Within WC, monoclinic NaHSe (C2) is found to have a conduction-band effective mass of 0.34 m0.
Within PBEsol, orthorhombic Pb<sub>2</sub>SiS<sub>4</sub> (Ama2) is found to have a conduction-band effective mass of 0.82 m0.
orthorhombic Li<sub>2</sub>BaGeSe<sub>2</sub>S<sub>2</sub> (Fmm2) was studied in PBEsol, where its conduction-band effective mass equals 0.40 m0.
tetragonal KNaSe (P4/nmm) was studied in GAM, where its conduction-band effective mass equals 0.25 m0.
Within PBEsol, rhombohedral Ba<sub>2</sub>AuAs (R-3m) is found to have a conduction-band effective mass of 0.23 m0.
Within HSE12s, MgSb2 (I4122) is found to have a conduction-band effective mass of 0.21 m0.
trigonal AsSeBr (P3m1) was studied in rev-vdW-DF2, where its conduction-band effective mass equals 0.41 m0.
Within r2SCAN, monoclinic Mg<sub>4</sub>O<sub>3</sub>F<sub>2</sub> (C2/m) is found to have a conduction-band effective mass of 0.43 m0.